Calculated properties

Calculations on antiperovskite Nd3AlN with PBEsol, quasi-harmonic to first order yield an average linear thermal expansion coefficient at 300 K (PBEsol) of 7.0 ×10⁻⁶ K⁻¹, a mean linear CTE (300–1000 K, PBEsol) of 7.6 ×10⁻⁶ K⁻¹, a Grüneisen γ (PBEsol, 300 K) of 1.07 and a (∂P/∂T)_V at 300 K from PBEsol of 1.72 MPa/K.
Calculations on Ba6HfTi5O18 (No. 38) with HSE06 yield a computed Eg of 3.90 eV.
Calculations on BaCdSi (No. 194) with phonons alone in PBEsol, at 300 K yield an electron mean free path at 300 K of 10.3 nm.
With r²SCAN+rVV10, we obtain for skutterudite RhAs3 a formation energy of -0.50 eV atom⁻¹.
Calculations on LaCuSb2 (No. 63) with r²SCAN+rVV10, from the Fermi surface yield a mean free-carrier plasma frequency ωpl of 4.38 eV.
With r2SCAN, we obtain for In4GeO4 (No. 82) a crystal density of 5.61 g cm⁻³, a formation energy with respect to competing phases of 260 meV/atom and a cohesive energy of the solid of 3.87 eV atom⁻¹.
Calculations on K5AuO2I2 (No. 55) with r²SCAN+rVV10 yield a formation energy of -1.42 eV atom⁻¹.
Calculations on Cs2Se3S2 (P212121) with r²SCAN+rVV10 yield a volume per atom of 32.9 Å3/atom.
Calculations on LiCu2NbS4 (No. 111) with r²SCAN, of the electrons alone, at long wavelengths yield a Δn of 0.481 and a n of 2.415.
With HSE06, we obtain for ZnCN2 (No. 131) a low-frequency dielectric constant of 7.5.
With r2SCAN, we obtain for CaRuAsF (No. 129) a ρ(300 K) of 29.1 micro-ohm cm.
Calculations on PbCl2-type BaBrCl (No. 62) with r²SCAN+rVV10 yield a magnetization M of 0.00 μB/atom.
With r2SCAN, we obtain for CaAsS3 (No. 14) a computed Kane energy at the minimum direct band gap of 0.20 eV.
With r²SCAN, from the Fermi surface, we obtain for Ag3O (No. 182) a mean free-carrier plasma frequency ωpl of 2.86 eV.
Calculations on Cs2OsO4 (No. 122) with r2SCAN yield a volume per atom of 26.9 Å3/atom.
With r²SCAN+rVV10, we obtain for PdPt2S6 (P3m1) a formation energy of -0.38 eV atom⁻¹.
Calculations on Hf2CAs (No. 194) with r2SCAN yield a crystal density of 11.64 g cm⁻³, a formation energy with respect to competing phases of 20 meV/atom, a cohesive energy of the solid of 6.90 eV atom⁻¹ and a density of states at the Fermi level of 0.46 per eV per atom.
With r²SCAN+rVV10, we obtain for YbTh (No. 123) a crystal density of 10.96 g cm⁻³, a cohesive energy of the solid of 4.22 eV atom⁻¹ and a density of states at the Fermi level of 1.068 per eV per atom.
Calculations on KNaB2O4 (No. 5) with HSE06 yield a computed smallest direct band-gap energy Eg,dir of 6.04 eV.
With PBE, we obtain for HfBeB (P-6m2) a magnetization M of 0.00 μB/atom.
With r2SCAN, we obtain for ThIr3 (No. 221) a ρ(300 K) for 8 nm × 8 nm wire from r2SCAN of 17.2 micro-ohm cm.
Calculations on ThCuBiO (P4/nmm) with r2SCAN yield a formation energy of -1.70 eV atom⁻¹.
With r2SCAN, we obtain for NaTaS2 (P63/mmc) (temperature: 300) a four-phonon scattering fraction for heat-carrying modes at 300 K from the Boltzmann transport equation with r2SCAN of 7 % and a κ-weighted median phonon MFP (r2SCAN, BTE, 300 K) of 67.7 nm.
With r²SCAN, for the best-conducting or the mean polarisation, we obtain for CaMg6ZrB4 (No. 156) an energy of the lowest-lying plasmon mode for the most conducting or the mean polarization of 6.61 eV.